With rev-vdW-DF2 with HSE06 band edges, we obtain for P$_{i}$ in rhombohedral BaO$_3$Ti [R3m] (Δμ$_i$ = 0 for all elements, relative to the elemental phases) (remark: a lower state may be missing; not checked against measurements) a defect formation energy E^f for a mid-gap Fermi level of 1.61 eV and a preferred defect charge q with the electron chemical potential at mid-gap of 3 e.

Calculations on Sr$_{Cd}$ in CdTe (Δμ$_i$ = 0 for all elements, relative to the elemental phases) with r2SCAN+rVV10 with HSE06 band edges (remark: not checked against measurements) yield a defect formation energy E^f for a mid-gap Fermi level of -1.76 eV and a preferred defect charge q with the electron chemical potential at mid-gap of 0.00 e.